First-principles data

We ran DFT (PBE) on the Hf_Sb defect in a sheet of GeBiSbTe4 (substitution level 1/4) (remark: doubtful: it includes the strain energy of another functional's geometry) and found that its ΔE_sub is -1.0 eV. When the Sc_Ti defect (site 1 of 2) in trigonal Ti2Si3C5 (space group P3m1, No. 156) (substitution level 1/6) is calculated with DFT (PBE), the ΔE_sub is 1.3 eV.